Calculated properties

CCSD(T)//ωB97X-D3(BJ) run on gas-phase dissociation SiBr(NMe2)2 → Si(NMe2)2 + Br (remark: not checked against measurements) finished: energy required to break the bond at T = 0 K = 2.15 eV
r2SCAN-D4//ωB97X-D3(BJ) run on gas-phase dissociation MnCp(CO)2(OH2) → MnCp(CO)(OH2) + CO (remark: not checked against measurements; a ground state's spin is unsure) finished: energy required to break the bond at T = 0 K = 2.18 eV
ωB97M-V//ωB97X-D3(BJ) run on vapor-phase Mn(CF3)(CO)4 splitting into neutral Mn(CF3)(CO)3 and CO fragments (remark: not checked against measurements) finished: energy required to break the bond at T = 0 K = 1.32 eV
CCSD(T)//ωB97X-D3(BJ) run on vapor-phase CuCl(PF3) splitting into neutral CuCl and PF3 fragments (remark: not checked against measurements) finished: energy required to break the bond at T = 0 K = 1.74 eV
PBE0-D3(BJ)//ωB97X-D3(BJ) run on the gas-phase dissociation BCl2(NC4H8) → BCl(NC4H8) + Cl, ligand: pyrrolidino (remark: not checked against measurements) finished: energy required to break the bond at T = 0 K = 5.13 eV
r2SCAN-D4//ωB97X-D3(BJ) run on gas-phase dissociation SbMe2(NEtMe) → SbMe(NEtMe) + CH3 (remark: not checked against measurements) finished: energy required to break the bond at T = 0 K = 2.19 eV
CCSD(T)//ωB97X-D3(BJ) run on the gas-phase dissociation TaCl4(OH) → TaCl4 + OH (remark: not checked against measurements) finished: energy required to break the bond at T = 0 K = 4.38 eV
CCSD(T)//ωB97X-D3(BJ) run on isolated-molecule dissociation Ge(iPr)Cl3 → GeCl3 + iPr (remark: not checked against measurements) finished: energy required to break the bond at T = 0 K = 3.30 eV
B2GP-PLYP-D3(BJ)//ωB97X-D3(BJ) run on gas-phase dissociation PdMe2(PMe3) → PdMe(PMe3) + CH3 (remark: not checked against measurements) finished: energy required to break the bond at T = 0 K = 2.15 eV
CCSD(T)//ωB97X-D3(BJ) run on gas-phase dissociation GaMe2(NEtMe) → GaMe(NEtMe) + CH3 (remark: not checked against measurements) finished: energy required to break the bond at T = 0 K = 3.32 eV
B2GP-PLYP-D3(BJ)//ωB97X-D3(BJ) run on gas-phase dissociation SbCl2(NHtBu) → SbCl2 + NHtBu (remark: not checked against measurements) finished: energy required to break the bond at T = 0 K = 2.74 eV
CCSD(T)//ωB97X-D3(BJ) run on the gas-phase dissociation ZrF4(AsH3) → ZrF4 + AsH3 (remark: not checked against measurements) finished: energy required to break the bond at T = 0 K = 0.29 eV
ωB97M-V//ωB97X-D3(BJ) run on gas-phase dissociation Ti(OMe)4(NHMe2) → Ti(OMe)4 + HNMe2 (remark: not checked against measurements) finished: energy required to break the bond at T = 0 K = 0.62 eV
CCSD(T)//ωB97X-D3(BJ) run on gas-phase dissociation BMe3(NMe3) → BMe2(NMe3) + CH3 (remark: not checked against measurements) finished: energy required to break the bond at T = 0 K = 4.05 eV
CCSD(T)//ωB97X-D3(BJ) run on the gas-phase dissociation Sn(iPr)(NMe2) → Sn(iPr) + NMe2 (remark: not checked against measurements) finished: energy required to break the bond at T = 0 K = 2.84 eV
CCSD(T)//ωB97X-D3(BJ) run on gas-phase dissociation Si(OH)(OEt)2 → Si(OEt)2 + OH (remark: not checked against measurements) finished: energy required to break the bond at T = 0 K = 3.35 eV
r2SCAN-D4//ωB97X-D3(BJ) run on gas-phase dissociation W(CO)5(NMe3) → W(CO)5 + NMe3 (remark: not checked against measurements) finished: energy required to break the bond at T = 0 K = 1.56 eV
CCSD(T)//ωB97X-D3(BJ) run on gas-phase dissociation GaBr3(SMe2) → GaBr2(SMe2) + Br (remark: not checked against measurements) finished: energy required to break the bond at T = 0 K = 3.79 eV
CCSD(T)//ωB97X-D3(BJ) run on gas-phase dissociation GaMe(NEt2) → GaMe + NEt2 (remark: not checked against measurements) finished: energy required to break the bond at T = 0 K = 1.59 eV
PBE0-D3(BJ)//ωB97X-D3(BJ) run on gas-phase dissociation BMe2(dmae) → BMe2 + dmae, dmae: 2-dimethylaminoethoxo (remark: not checked against measurements) finished: energy required to break the bond at T = 0 K = 5.60 eV
PBE0-D3(BJ)//ωB97X-D3(BJ) run on the gas-phase dissociation MgCl(NiPr2) → MgCl + NiPr2 (remark: not checked against measurements) finished: energy required to break the bond at T = 0 K = 2.89 eV
ωB97M-V//ωB97X-D3(BJ) run on gas-phase dissociation PtMe3(NH2) → PtMe3 + NH2 (remark: not checked against measurements) finished: energy required to break the bond at T = 0 K = 2.54 eV
CCSD(T)//ωB97X-D3(BJ) run on gas-phase dissociation Si(iBu)F3 → Si(iBu)F2 + F (remark: not checked against measurements) finished: energy required to break the bond at T = 0 K = 7.12 eV
CCSD(T)//ωB97X-D3(BJ) run on vapor-phase Ta(SiH3)Cl4 splitting into neutral TaCl4 and SiH3 fragments (remark: not checked against measurements) finished: energy required to break the bond at T = 0 K = 1.92 eV